| compound | space group | case | theory | remark | result |
|---|---|---|---|---|---|
| HfFe5 | F-43m | - | GGA-PBEsol | - | bulk modulus K 189 GPa |
| Hf2TiMoN2 | Amm2 | C substituting for N (next to 4 Hf, 1 Mo and 1 Ti), 1 in 8 | r²SCAN | - | lattice parameter a 3.172 Å; lattice constant b 7.506 Å; c-axis length 6.956 Å; average bond length at the dopant site (6 nearest neighbors) 2.194 Å; volumetric strain based on volume per atom 0.613 % |
| ordered In3Se3.5S0.5 | R3m | distant dopant pair | LDA | doubtful: it includes the strain energy of another functional's geometry | defect pairing energy (negative when pairing is favourable) 0.025 eV |
| Hf2TaS3Te3 | Cm | - | r2SCAN+D3(BJ) | - | N(E) within ~0.2 eV of E_F 0.388 states/eV per atom |
| NbRu2Fe | P4/mmm | - | HSE | - | theoretical band gap 0.00 eV |
| Li2ZnCdAs2 | P-4m2 | - | PET-MAD-S 1.6 (machine-learned potential) | - | single-crystal elastic constant C44 41.89 GPa; Poisson's ratio ν_H in the Hill approximation 0.216; aggregate compressional wave velocity V_P 4.594 km/s; shear sound speed (polycrystalline) 2.764 km/s; Debye characteristic temperature from elastic data 342.0 K |
| CsRbAg2HfSe4 | P2 | - | HSE | - | theoretical largest energy gap near the Fermi level 2.586 eV; theoretical gap between the highest occupied and lowest unoccupied levels 2.586 eV |
| rock salt TmAs | Fm-3m | (110) surface plane, 6.1-Å-thick slab | LDA | doubtful: it includes the strain energy of another functional's geometry | γ_surf 1.35 J/m^2 |
| MnSbTe | P2_1/c | (001) surface plane, 5.9-Å-thick slab | GGA-PBEsol | - | average nearest-neighbor distance ⟨d_NN⟩ 2.628 Å; film thickness t from the outermost nuclear positions 4.261 Å; min. internuclear distance 2.575 Å |
| Zr3CuAl3Si2 | P-62m | (10-10) surface plane, 11.6-Å-thick slab | PET-MAD-S 1.6 (machine-learned potential) | - | γ_surf 1.77 J/m^2 |
| WRh | Pmma | (100) surface plane, 11.0-Å-thick slab | PET-MAD-S 1.6 (machine-learned potential) | - | γ_surf 2.79 J/m^2 |
| VPd | P4/nmm | (001) surface plane, 11.9-Å-thick slab | HISS | - | WF 5.20 eV |
| RbLi2YCl6 | R-3 | (11-20) surface, 9.7 Å film | r²SCAN | - | theoretical E_g^dir 4.994 eV |
| BiSbOS2 | Cmme | substitutional arsenic impurity at the sulfur site (4-fold site), substituted fraction x = 1/12 | HSE06+D3(BJ) | - | theoretical gap between the highest occupied and lowest unoccupied levels 0.000 eV |
| TaNb2WS8 | Pmm2 | substitutional arsenic impurity at the sulfur site (next to 1 Nb and 2 Ta), substituted fraction x = 1/16 | rVV10 | - | N(E) within ~0.4 eV of E_F 0.605 states/eV per atom |
| Sr2FeO3F | I4mm | neutral oxygen vacancy (next to 1 Fe), 28-atom simulation cell | GGA-PBEsol | doubtful: the moment doesn't fit the electron count, so bands are partly filled on this k-mesh | theoretical largest energy gap near the Fermi level 0.393 eV; theoretical gap between the highest occupied and lowest unoccupied levels 0.000 eV |
| Co4Ni5 | I4/mmm | - | GGA-PBEsol | - | min. optical phonon freq. at Γ (imag. as negative) 187.2 cm-1 |
| Cu7Al3 | C2/m | (100) surface plane, 6.4-Å-thick slab | GGA-PBEsol | - | WF 4.44 eV |
| Ir2Ni | Pnma | (001) surface, 7.9 Å film | HSE | - | N(E) within ~0.2 eV of E_F 1.070 states/eV per atom |
| Heusler HfNi2Al | - | (110) surface plane, 4.3-Å-thick slab | TM | - | N(E) within ~0.2 eV of E_F 0.952 states/eV per atom |
| ordered Zr0.5Ti0.5Pd7 | P4/mmm | neutral palladium vacancy (site 2 of 5), 32-atom simulation cell | r2SCAN-L | - | N(E) within ~0.4 eV of E_F 0.962 states/eV per atom |
| In3Ga5NAs7 | P1 | - | r²SCAN | - | crystallographic density D_x 5.962 g/cc; average nearest-neighbor distance ⟨d_NN⟩ 2.361 Å; lattice parameter a 6.992 Å; lattice constant b 6.998 Å; c-axis length 7.010 Å; average nearest-neighbor distance for gallium atoms 2.211 Å |
| Ba2Sr2Ca3 | R-3m | neutral strontium antisite on the calcium site (next to 2 Ba and 6 Sr), 28-atom simulation cell | GGA-PBEsol | - | N(E) within ~0.4 eV of E_F 1.393 states/eV per atom |
| ordered Ta0.75Nb0.25Pt2 | Immm | - | PET-OMat-S (machine-learned potential) | - | atomic volume 16.5 Å3/atom |
| KNbO3 | Amm2 | substitutional carbon impurity at the oxygen site (6-fold site), substituted fraction x = 1/18 | AK13 | doubtful: differences from other cells or methods may come from unequal k-meshes, smearings or other settings | highest spin magnetic moment among all atomic sites 0.794 μB |
| CaMg3 | P6_3/mmc | (10-11) surface plane, 11.8-Å-thick slab | optB88-vdW | - | theoretical band gap 0.00 eV |
| ZnVO3 | Cmcm | substitutional phosphorus impurity at the oxygen site (4-fold site), substituted fraction x = 1/18 | GGA-PBEsol | - | lattice parameter a 5.418 Å; lattice constant b 10.24 Å; c-axis length 5.221 Å; average bond length at the dopant site (4 nearest neighbors) 2.276 Å; volumetric strain based on volume per atom 4.726 % |
| YLu2ScO6 | R3 | P substituting for O (site 1 of 2), 1 in 24 | HSE | - | lattice parameter a 5.642 Å; c-axis length 14.93 Å; average bond length at the dopant site (4 nearest neighbors) 2.567 Å; volumetric strain based on volume per atom 2.935 % |
| CoPdP | P4/nmm | - | LDA | doubtful: it includes the strain energy of another functional's geometry | ΔE_f -0.70 eV/atom |
| Hf5SnSb2 | C2/c | substitutional indium impurity at the tin site, substituted fraction x = 1/4 | r²SCAN | - | lattice parameter a 12.39 Å; lattice constant b 11.03 Å; c-axis length 5.657 Å; average bond length at the dopant site (10 nearest neighbors) 2.942 Å; volumetric strain based on volume per atom -0.042 % |
| AuSnBi | F-43m | (110) surface plane, 4.8-Å-thick slab | r2SCAN+SOC | - | WF 4.22 eV |
| BaSb2P | C2/m | substitutional rubidium impurity at the barium site, substituted fraction x = 1/8 | HSE | doubtful: it includes the strain energy of another functional's geometry | energy of substitution 2.10 eV |